B2GP-PLYP-D3(BJ)//ωB97X-D3(BJ) run on gaseous MoCl3(NCMe)2⁻, quintet, in loosely held pieces, anion of: bis(acetonitrile)trichloromolybdenum (remark: the singlet is spin-contaminated, so the true gap may differ much; a ground state's spin is unsure) finished: relative electronic energy of the singlet (quintet = 0) = 0.17 eV